With r2SCAN+rVV10, we obtain for F4 Zr1 (#141) an energy of formation of -4.04 eV/atom. In experiments on F4 Zr1 (monoclinic, C2/c), the formation enthalpy is -1911.3 kJ/mol (298 K).
Calculations on Co3 O5 Zr1 (#11) with r2SCAN+U yield a largest atomic moment of 2.58 μB, a magnetisation of 0.00 T and a lead of parallel spins over the best other order of -39 meV per magnetic atom.
With r2SCAN+U, we obtain for Fe2 O5 Ti1 (#5) a largest atomic moment of 3.89 μB, a magnetisation of 0.00 T and a lead of parallel spins over the best other order of -160.1 meV per magnetic atom.
With r2SCAN, we obtain for Mn1 N3 Nb2 (#63) a volume of 10.4 Å³/atom.
Calculations on Mg3 N2 (#194) with r2SCAN yield a net moment of 0.00 μB/atom.
With r2SCAN, we obtain for Ag1 Ga3 Y4 (#194) a density of 5.48 g/cm³, an energy above competing phases of 240 meV/atom, a cohesive energy of 3.90 eV/atom and a states at Fermi level of 0.83 per eV per atom.
Calculations on Se5 Sn1 W1 (#29) with r2SCAN+rVV10 yield a calculated band gap of 1.10 eV.
With r2SCAN, we obtain for the (001) surface of FeIr4Al2B (Amm2) a surface energy of 2.21 J/m2.
With r2SCAN+U, we obtain for Fe2 Ga1 O6 V1 (#146) a calculated least direct gap of 1.05 eV.
With r2SCAN, we obtain for Ir1 Si1 (#198) a shear modulus of 95 GPa and a Young's modulus of 255 GPa.
With HSE06, we obtain for Mn3 O2 Te1 (#72) a calculated band gap of 0.81 eV.
Calculations on Ba1 Cu3 P1 Se5 (#1) with r2SCAN yield a volume of 24.1 Å³/atom.
With r2SCAN+U, we obtain for Cr1 O4 Ru1 (#109) a shear modulus of 90 GPa and a Young's modulus of 238 GPa.
Calculations on Ni2 O5 Zn2 (#2) with r2SCAN+U yield an energy of formation of -1.26 eV/atom.
With r2SCAN+rVV10, we obtain for Co2 Cu1 Se3 (#11) a largest atomic moment of 1.65 μB, a magnetisation of 0.00 T, a size of the spin polarisation at Fermi level of 0.00 % and a lead of parallel spins over the best other order of -23 meV per magnetic atom.
Calculations on PbYbSnTe3 (P3m1) with HSE06 yield a calculated least direct gap of 1.07 eV.
With r2SCAN+rVV10, we obtain for Ca2Bi2(PO4)3Cl (P1) a volume of 13.7 Å³/atom.
With r2SCAN, we obtain for B12 Fe12 Os6 Sc1 Y5 (#166) a shear modulus of 102 GPa and a Young's modulus of 259 GPa.
Calculations on Li2CoP4O12 (Pnma) (element: Li) with HSE06 yield a mean binding energy of the Li of 5.44 eV, a mean voltage for removing all the Li of 5.44 V, a swelling with the Li, against the emptied crystal of 1.9 %, an energy above rivals with all the Li removed of 104 meV per atom and a calculated band gap with all the Li removed of 2.60 eV.
With r2SCAN+U+rVV10, we obtain for Mo2 Ni1 O7 (#60) a volume of 11.5 Å³/atom.
With r2SCAN, we obtain for GaGe3N5 (P21) an energy of formation of -0.20 eV/atom.
Calculations on O24 Sb7 Y9 (#146) with HSE06 yield a calculated least direct gap of 4.06 eV and a calculated band gap with spin-orbit coupling of 4.01 eV.
Calculations on Ag3 F6 Mn1 N1 O3 (#1) (start: HSE06) with G0W0@HSE06 yield a band gap by G0W0 from HSE06 of 4.35 eV, a least direct gap within one spin by G0W0 from HSE06 of 4.56 eV, a splitting of the conduction edge between the spins by G0W0 from HSE06 of 0.75 eV and a splitting of the valence edge between the spins by G0W0 from HSE06 of 0.00 eV.
Calculations on Ga2 Mn1 Si3 (#12) with r2SCAN yield an energy of formation of -0.03 eV/atom.
Calculations on Ni1 O5 Zr2 (#14) with r2SCAN+U yield a net moment of 0.00 μB/atom.
Calculations on Be2 Ge1 N2 O1 (#36) with r2SCAN yield an energy of formation of -1.45 eV/atom.
With r2SCAN, we obtain for Cu2 Li1 Nd1 O4 (#131) a density of 6.24 g/cm³ and an energy above competing phases of 47 meV/atom.
Calculations on Cu1 Si1 W1 (#63) with r2SCAN yield a volume of 12.6 Å³/atom.
With r2SCAN+U, we obtain for Al3 Cr1 O6 (#155) a calculated least direct gap of 3.50 eV.
Calculations on Fe5 Ga1 Mn2 N8 (#119) with r2SCAN (remark: the magnetic order is undecided) yield a net moment of 0.19 μB/atom.
With r2SCAN, we obtain for Mo2 N5 Y1 (#55) an energy of formation of -0.70 eV/atom.
With r2SCAN, we obtain for La1 Nb1 O3 (#28) an energy above competing phases of -1 meV/atom.